{"formula": "Ba3NbSb2NTe", "sg": "Pnma", "case": "gap: HSE06, wavelength: 589, thickness: 100", "xc": "r²SCAN with independent particles and HSE06's gap, at long wavelengths", "independent-particle refractive index in the long-wavelength limit": 2.82, "Δn(ω→0) in the IPA": 0.367}
{"formula": "monoclinic AsRhSb", "sg": "P21/c, No. 14", "case": "gap: HSE06, wavelength: 589, thickness: 500", "xc": "r²SCAN with independent particles and HSE06's gap, at long wavelengths", "independent-particle refractive index in the long-wavelength limit": 4.83, "Δn(ω→0) in the IPA": 0.408}
{"formula": "monoclinic S2Sb", "sg": "C2/m, No. 12", "case": "gap: HSE06, wavelength: 589, thickness: 500", "xc": "r²SCAN+rVV10 with independent particles and HSE06's gap, at long wavelengths", "independent-particle refractive index in the long-wavelength limit": 2.94, "Δn(ω→0) in the IPA": 0.598}
{"formula": "AgCl6Cs2Sb double perovskite", "case": "gap: HSE06, wavelength: 589, thickness: 500", "xc": "r²SCAN+rVV10 with independent particles and HSE06's gap, at long wavelengths", "independent-particle refractive index in the long-wavelength limit": 2.07, "Δn(ω→0) in the IPA": 0.000}
{"formula": "orthorhombic Au2I5Li3", "sg": "C2221, No. 20", "case": "gap: HSE06, wavelength: 589, thickness: 500", "xc": "r²SCAN+rVV10 with independent particles and HSE06's gap, at long wavelengths", "independent-particle refractive index in the long-wavelength limit": 2.05, "Δn(ω→0) in the IPA": 0.086}
{"formula": "Ca(SCN)2", "sg": "C2/c", "case": "gap: own, wavelength: 589, thickness: 500", "xc": "r²SCAN with independent particles and r²SCAN's gap, at long wavelengths", "independent-particle refractive index in the long-wavelength limit": 2.07, "Δn(ω→0) in the IPA": 0.571}
{"formula": "orthorhombic CaN6", "sg": "Fddd, No. 70", "case": "gap: own, wavelength: 589, thickness: 500", "xc": "r²SCAN with independent particles and r²SCAN's gap, at long wavelengths", "independent-particle refractive index in the long-wavelength limit": 2.01, "Δn(ω→0) in the IPA": 0.754}
{"formula": "rhombohedral LuScSe3", "sg": "R-3, No. 148", "case": "gap: own, wavelength: 589, thickness: 500", "xc": "r²SCAN with independent particles and optB88-vdW's gap, at long wavelengths", "independent-particle refractive index in the long-wavelength limit": 2.92, "Δn(ω→0) in the IPA": 0.013}